DFT results

## tetragonal ordered Zr<sub>0.8</sub>Ti<sub>0.2</sub>C (space group I4/mmm, no. 139), (110) facet, d<sub>slab</sub> = 6.9 Å
DFT (PBEsol) results
work function φ: 3.94 eV